Calculated properties

| crystal | space group | case | functional | remark | result |
|---|---|---|---|---|---|
| Y<sub>3</sub>WN<sub>5</sub> | Pnma | - | DFT-r2SCAN | - | formation energy from the elements -1.55 eV per atom |
| MoMnC | P2/m | - | r²SCAN+DMFT at 600 K with a fixed double counting, paramagnetic | - | theoretical paramagnetic-phase band gap from dynamical mean-field theory 0.0 eV; equal-time local moment from DMFT 2.56 μ_B; long-lived local magnetic moment (DMFT) 1.69 μ_B |
| CoZrRuO<sub>6</sub> | P2<sub>1</sub>/c | - | r²SCAN+U | - | mean atomic volume 10.2 Å³/atom |
| GaNbO<sub>2</sub> | P2<sub>1</sub> | no spin | DFT-r2SCAN | - | formation energy from the elements -2.05 eV per atom |
| Zn<sub>3</sub>Fe<sub>2</sub>SiS<sub>8</sub> | Aem2 | - | DFT-r2SCAN | - | shear modulus of elasticity 25 GPa; Young's modulus of elasticity 64 GPa |
| NdMnSbO | P4/nmm | - | DFT-r2SCAN | - | ρ 6.68 g/cm³; ΔE vs. competing phases -85 meV atom⁻¹ |
| Zr<sub>5</sub>Pt<sub>3</sub>C (10-11) | P6<sub>3</sub>/mcm | - | DFT-r2SCAN | perhaps lowered by a distortion | specific surface energy 1.96 J/m² |
| Sc<sub>2</sub>Mn<sub>5</sub> | P1 | - | DFT-r2SCAN | - | mean atomic volume 17.0 Å³/atom |
| Sb2SiTe5 | P-1 | - | r²SCAN+rVV10 | - | ρ 5.79 g/cm³; ΔE vs. competing phases 13 meV atom⁻¹; cohesive energy E<sub>c</sub> 2.98 eV per atom |
| CuSnO<sub>3</sub> | Cc | double counting: following, bands: r2scan, kelvin: 600 | r²SCAN+DMFT at 600 K | - | minimum of the magnetic-ion character at the VBM and at the CBM (DMFT, 0 if gapless or if the gap is set by a wide band) 0.00 % |
| Rh5As4P | P21/c | - | r²SCAN+rVV10 | - | ρ 9.01 g/cm³; ΔE vs. competing phases 58 meV atom⁻¹; cohesive energy E<sub>c</sub> 5.08 eV per atom; DOS at the Fermi level 0.22 per eV per atom |
| SrMg<sub>2</sub>Ge | P4/nmm | - | DFT-r2SCAN | - | ρ 3.42 g/cm³; ΔE vs. competing phases 14 meV atom⁻¹; cohesive energy E<sub>c</sub> 2.74 eV per atom; DOS at the Fermi level 0.14 per eV per atom |